First-principles data

amorphous hydrogenated silicon carbonitride (a-SiCN:H) containing 39 at.% hydrogen (Si36N22C28H54 model), reaction Si-CH3 + NH3 → Si-NH2 + CH4 of one molecule with one Si-CH3 bond, representative scissile bond of 1.87 Å, attacked Si center bearing 2 N and 2 C, departing C bearing 3 H and 1 Si, angled 107°, 111° and 115° from that bond / rev-vdW-DF2 on r2SCAN+rVV10 geometries (remark: not checked against measurements; the glass is a bond-switching model; other bonds change too) / energy of the molecule beside the bond before it reacts (relative to the free gas and the empty glass) 1.09 eV
organosilicate glass (SiCOH) with CH3/Si = 2/3 (Si27C18O45H54 model), reaction Si-O + HBr → Si-Br + H-O of one molecule with one Si-O bond, one typical bond, r = 1.61 Å, θ(Si–O–Si) = 145°, nearest neighbors of attacked Si: 4 O, of leaving O: 2 Si / r2SCAN+rVV10 (remark: not checked against measurements; the glass is a bond-switching model) / energy of the molecule beside the bond before it reacts (relative to the free gas and the empty glass) -0.43 eV